When Ca₄Rh₇Sn₆ (space group Im-3m) is calculated with DFT-r2SCAN, the shear modulus G is 53.8 GPa, the E is 137 GPa, the negative ratio of transverse to axial strain is 0.27, the density ρ is 7.87 g/cm³, the B is 101 GPa and the elastic anisotropy (universal index) is 0.09.

When C₆H₂₀N₂O₉Pt (space group P-1) is calculated with DFT-HSE06, the calculated energy gap is 4.67 eV.

When Li₄Y₅Tl₄ (space group I4/m) is calculated with DFT-r2SCAN, the worst-axis ρ0λ is 169 ×10⁻¹⁶ Ω m² and the spin polarization P of the electric current is 10 %.

When Pt12CuIn3 (space group P4/mmm) is calculated with DFT-r2SCAN, the formation energy from the elements is -0.34 eV atom⁻¹.

When RbV₃O₈ (space group P2₁/m) is calculated with DFT-r2SCAN, the band gap pressure coefficient is 15.9 meV/GPa, the calculated band gap volume deformation potential is -0.45 eV, the calculated dE_g^dir/d ln V is -0.21 eV and the B is 28.4 GPa.

We ran DFT-r2SCAN on ZnHf(SO₄)₃ (space group R3c) and found that its occupation n_3d per Zn atom is 10, its occupied Zn 3d band centre relative to the VBM is -3.36 eV, its occupation n_5d per Hf atom is 1.7, its occupied Hf 5d band centre relative to the VBM is -4.80 eV, its occupation n_3p per S atom is 1.2 and its occupied S 3p band centre relative to the VBM is -6.32 eV.

When Ba₂MgF₆ (space group P-3m1) is calculated with r2SCAN shifted to the HSE06 gap, the refractive index extrapolated to infinite wavelength is 1.55, the optical permittivity ε_opt is 2.39, the optical constant n at 589 nm is 1.55, the birefringence in the long-wavelength limit is 0.000, the optical birefringence at 589 nm is 0.000 and the νd is 98.

When C20H19NO4S (space group P1) is calculated with DFT-HSE06, the calculated energy gap is 3.36 eV.